At the SCAN level, CaPdCuGa2 [I-4m2] shows a theoretical band gap of 0.00 eV.

At the PET-OMat-S (machine-learned potential) level, AgHg2BTe4 [I-4] shows a G_Hill of 16.03 GPa, a Hill-averaged Young's modulus of 42.66 GPa, a single-crystal elastic constant C11 of 56.46 GPa, a single-crystal elastic constant C12 of 33.88 GPa, a single-crystal elastic constant C13 of 35.71 GPa and a single-crystal elastic constant C33 of 54.91 GPa.

According to DFT-HSE06, chalcopyrite MgGeAs2 has a theoretical band gap of 1.54 eV.

At the rev-vdW-DF2 level, RbK2LuBr6 [R3] shows a cell volume per atom of 38.6 Å3/atom.

At the DFT-HSE06 level, PtAgCu2 [Cmmm] shows a lowest optical-branch frequency at the BZ center (negative for an imaginary mode) of 12.34 1/cm.

At the DFT-HSE06 level, Ra2LaMoO6 [Fm-3m] (-0.5% biaxial strain in the (001) plane) shows a cell volume per atom of 16.1 Å3/atom.

According to DFT-r2SCAN, TiCd2 [P4/nmm] has a direction-averaged ωp of 4.984 eV, an intraband plasma frequency ωp (E ∥ ab) of 5.315 eV, a Drude ħω_p (c-axis component) of 4.243 eV, a product of resistivity and electron mean free path, averaged over directions of 14.24 10⁻¹⁶ Ω m², a ρλ figure of merit for basal-plane transport of 13.18 10⁻¹⁶ Ω m² and a (ρλ)_c of 16.99 10⁻¹⁶ Ω m².

At the DFT-PBEsol level, NaN3 [C2/m] shows a ⟨ε∞⟩ of 2.346 and a mean long-wavelength refractive index of 1.532. In experiments on NaN3 (R-3m), the electronic permittivity is 2.2 and the refractive index is 1.52 (along c).

At the DFT-HSE06 level, tetragonal SrCuO2 (+2.25% shear strain between [110] and [001]) shows a density of states within about 0.2 eV of the Fermi energy of 0.140 states/eV per atom, a strain energy Es of 1.051 meV/atom and a shear stress of 1.134 GPa.

According to vdW-DF3-opt2, Cd4Cu4As3P [I4mm] has an enthalpy of formation of 0.03 eV/atom.

According to DFT-PBEsol, InAl2Ga2As5 [Imm2] has a conduction-band effective mass of 0.05 m₀.

At the DFT-r2SCAN level, Nb2MoRu9 [P-3m1] shows a lattice parameter a of 5.455 Å, a unit-cell parameter c of 6.681 Å, a crystal density of 11.49 g cm⁻³ and a mean nearest-neighbour distance of 2.704 Å.